First-principles data

gallium solute at the Σ11[1-10](113) symmetrical tilt grain boundary in face-centered cubic aluminum (solute coverage of one atom per 0.93 nm²) was studied in GGA-PBEsol (remark: the same calculation in r2SCAN missed its lab check), where its segregation energy from a substitutional site in bulk Al (negative if bound) (most stable site) equals -0.10 eV.